DFT results

HfTi₂Ta₂N₅ (R3m) by MACE-MPA-0 (machine-learned potential) -> atomic volume 10.5 Å3/atom
AsI₃ (R3̄), [11̄00] axis strained uniaxially by +2% by PET-MAD-S 1.6+D3(BJ) (machine-learned potential) -> E_strain 0.937 meV/atom, applied uniaxial stress (σ > 0 for tension) 0.371 GPa
YFeO₃ (R3̄c), in the unit cell of YCoO₃ by DFT-LDA -> mean nearest-neighbour distance 1.942 Å, average Fe-site bond length (6 nearest neighbors) 1.881 Å
rock-salt MgO, [111] axis strained uniaxially by -0.8% by PET-OMat-S (machine-learned potential) -> E_strain 0.608 meV/atom, applied uniaxial stress (σ > 0 for tension) -2.550 GPa
Al₃As₂Sb (Imm2), [100] axis strained uniaxially by +2.4% by PET-MAD-S 1.6+D3(BJ) (machine-learned potential) -> atomic volume 24.9 Å3/atom
Ba₃PbHf₂O₉ (P4/mmm) by PBE+rVV10L -> atomic volume 15.2 Å3/atom
SnZrO3 (R3m), -0.5% biaxial strain in the (0001) plane by PBE+D3(BJ)-ATM -> static dielectric constant ε_0 26.6
GeSi₂C₂ (R3m), +1.6% (0001) biaxial strain by DFT (PBEsol) -> length of lattice vector a 3.258 Å, length of lattice vector c 41.37 Å, theoretical density 4.005 g cm⁻³, mean nearest-neighbour distance 1.968 Å, shortest Si nearest-neighbour distance 1.878 Å, maximum first-shell Si–neighbour separation r_max 2.357 Å
TaIrCo₂ (P4/mmm), 10 GPa by PBEsol+SOC -> computed E_g 0.00 eV
LiNbO3-type MnSnO₃, -4.5% (0001) biaxial strain, out-of-plane dimension fixed by rigid-ion Morse (force field) -> E_strain 65.00 meV/atom, mean biaxial stress (tension positive) -21.68 GPa
Zn₃V₂O₈ (Cmce), +0.8% (100) biaxial strain by DFT (PBE) -> atomic volume 11.7 Å3/atom
orthorhombic YBa₂Cu₃O₇, -3% (010) biaxial strain by SevenNet-0 (machine-learned potential) -> E_strain 13.22 meV/atom, mean biaxial stress (tension positive) -5.419 GPa
RbMnTe2 (I-4m2), +1.5% biaxial strain in the (001) plane by DFT (PBE) -> total magnetic moment per atom 1.00 μB/atom
SrNiO₂ (Pnma) by DFT (PBE) (remark: doubtful: it includes the strain energy of another functional's geometry) -> ΔH_f -1.75 eV atom⁻¹
VFe7B4 (Cmm2) by vdW-DF-cx (remark: doubtful: it includes the strain energy of another functional's geometry) -> ΔH_f -0.42 eV atom⁻¹
SnGe₂S₃ (P3̄m1) by DFT (PBEsol) -> C44 66.02 GPa, Hill-averaged Poisson ratio 0.229, longitudinal sound velocity v_l (polycrystalline) 5.120 km s⁻¹, aggregate shear-wave velocity V_S 3.037 km s⁻¹, Debye characteristic temperature from elastic data 365.8 K
RhCo₄ (I4/mmm) by MACE-MPA-0 (machine-learned potential) -> C44 145.1 GPa, Hill-averaged Poisson ratio 0.289, longitudinal sound velocity v_l (polycrystalline) 6.035 km s⁻¹, aggregate shear-wave velocity V_S 3.288 km s⁻¹, Debye characteristic temperature from elastic data 480.6 K
B₅AlN₆ (R3), uniaxial ε_[0001] = +2%, ε_⊥ = 0 by GFN1-xTB (tight binding) -> E_strain 5.461 meV/atom, applied uniaxial stress (σ > 0 for tension) 12.60 GPa
ordered InP₀.₂As₀.₆Sb₀.₂ (R3m) by SevenNet-l3i5 (machine-learned potential) -> atomic volume 30.4 Å3/atom
ThCr2Si2-type SrPd₂Sb₂ (I4/mmm) by r2SCAN meta-GGA -> ΔH_f -0.82 eV atom⁻¹
FeSi₂ (P4/mmm) by DFT (PBE) -> ΔH_f -0.39 eV atom⁻¹ [measured: formation enthalpy -77.8 kJ/mol (tetragonal)]
Cd₃Br₄Cl₂ (P1̄), -3.6% (100) biaxial strain, out-of-plane dimension fixed by rev-vdW-DF2 -> E_strain 18.71 meV/atom, mean biaxial stress (tension positive) -2.904 GPa
Ag₄OI₂ (I4/mmm) by SevenNet-l3i5 (machine-learned potential) (remark: without LO-TO splitting) -> highest-frequency Γ mode without LO–TO splitting 443 1/cm
NaCrSe₂ (R3̄m), +2% (0001) biaxial strain by mBJ -> highest spin magnetic moment among all atomic sites 2.870 Bohr magnetons [measured: unstrained NaCrSe2 (R-3m): ordered moment 2.36 μB (for Cr, powder neutron diffraction)]